Q: What does DFT (PBEsol) give for Al₃CoCr₂ in P4/mmm (remark: not the ground state)?
A: The volume is 13 Å³/atom.

Q: What does DFT (r2SCAN) give for Mg5S4Te in I-4m2 (-1% biaxial strain in the (001) plane)?
A: The lowest optical phonon at the zone centre (negative if imaginary) is 52.50 cm⁻¹, the mean electronic relative permittivity is 4.081, the long-wavelength refractive index (mean over directions) is 2.020 and the birefringence (extraordinary less ordinary index) is -0.002.

Q: What does DFT (PBEsol) give for SnAg₂Mg in P4/mmm?
A: The density of states within about 0.2 eV of the Fermi level is 0.313 states/eV per atom, the shear modulus (Hill average) is 23.39 GPa, the Young's modulus (Hill average) is 63.94 GPa, the elastic constant C11 is 115.1 GPa, the elastic constant C12 is 55.16 GPa and the elastic constant C13 is 67.35 GPa.

Q: What does DFT (r2SCAN) give for MnV₃Ti₂ in R3̄m?
A: The density is 5.938 g/cm³, the mean distance to the nearest neighbour is 2.517 Å, the lattice constant a is 5.099 Å, the lattice constant c is 11.31 Å and the mean distance from the Ti site to its 16 nearest neighbours is 2.929 Å.